Computed values

compound & symmetry & method & remark & ω$_{max}$(Γ) [1/cm] \\
\hline
SrCuInTe3 & P21/m & r2SCAN+rVV10 & without LO-TO splitting & 176 \\